First-principles data

Task: estimate the rev-vdW-DF2 result for SiH3N(CH3)2 adsorbed on Ni/Si-terminated NiSi(111) precovered with 1.9 dmap per nm² (1.54 nm² cell, dmap: 1-dimethylamino-2-propoxide) (remark: an adsorbed state may be short-lived; the layer has a lower arrangement that the search missed).
Answer: d_min(N–Si), adsorbate N to surface Si 1.96 Å, d_min(Si–Ni), adsorbate Si to surface Ni 2.31 Å, shortest adsorbate-surface Si-Si bond length 2.73 Å, d_min(H–Ni), adsorbate H to surface Ni 1.54 Å, d(C–N) in the adsorbate 1.49 Å and d(N–Si) in the adsorbate 1.88 Å

Q: What does rev-vdW-DF2 give for Me-amd adsorbed on Ru(10-15) precovered with 17.7 Si per nm² (1.35 nm² cell, Me-amd: N,N'-dimethylacetamidinate) (remark: the surface itself rearranges; the layer rearranges into a lower form than its reference; the layer is metastable)?
A: The d_min(N–Si), adsorbate N to surface Si is 1.84 Å, the length of the longest C-N bond within the adsorbed species is 1.47 Å and the C-C bond length of the adsorbed species is 1.50 Å.

Q: What does rev-vdW-DF2 give for SiH3N(CH3)2(ads) on CoSi(100) (Co/Si-terminated, precovered with Cp at 1.9 × 10¹⁴ cm⁻²) (supercell area of 1.56 nm²) (remark: it may split as it lands)?
A: The d_min(N–Si), adsorbate N to surface Si is 2.00 Å, the d_min(Si–Co), adsorbate Si to surface Co is 2.20 Å, the shortest adsorbate-surface Si-Si bond length is 2.79 Å, the d_min(H–Co), adsorbate H to surface Co is 1.51 Å, the d(C–N) in the adsorbate is 1.48 Å and the d(N–Si) in the adsorbate is 1.88 Å.